When Mg2HfZrAu4 (P4/mmm) is calculated with r²SCAN, the density is 12.37 g/cm³, the mean distance to the nearest neighbour is 2.880 Å, the lattice constant a is 4.715 Å, the lattice constant c is 6.678 Å and the mean distance from the Au site to its 8 nearest neighbours is 2.889 Å.